DFT results

TaNb2V2N5 (space group R3m), at 4 GPa by PET-OMAD-S (machine-learned potential) => volume 9.6 Å^3/atom
rhombohedral ordered Mg0.5Zn0.5O (space group R3m), (0001) biaxial strain, ε = +1.5% by WC => volume 12.2 Å^3/atom